First-principles data

AuBa5OP2 [Cmc21] by r2SCAN+rVV10 -> average QTAIM atomic volume of Ba 28.2 Å3, average QTAIM atomic volume of Au 39.6 Å3, average QTAIM atomic volume of P 39.3 Å3, average QTAIM atomic volume of O 16.5 Å3
AsGa3Se2Te [Cm] by r2SCAN+rVV10 -> VBM-referenced center of mass of the occupied As 4p partial DOS -3.43 eV, 5s-projected electron count per Te site in the occupied bands 1.7, VBM-referenced center of mass of the occupied Te 5s partial DOS -11.26 eV, 5p-projected electron count per Te site in the occupied bands 4.1, VBM-referenced center of mass of the occupied Te 5p partial DOS -3.03 eV, 4p-projected electron count per Se site in the occupied bands 4.4
LaIn [Pmma] by r2SCAN -> bare Drude plasma energy 2.27 eV, lowest unscreened intraband plasma energy over electric-field directions 2.18 eV, lowest-energy plasmon 11.45 eV, localized surface plasmon resonance quality factor −ε1/ε2 at 633 nm 0.12, αs (opaque sample) 39 %, light transmittance τv of a 10 nm layer 21 %
AuMg6Pd5 [Cmmm] by r2SCAN -> small-sphere absorption in water over the 400–700 nm range 30 μm²/μm³, small-sphere absorption in water over the 700–1350 nm range 1.8 μm²/μm³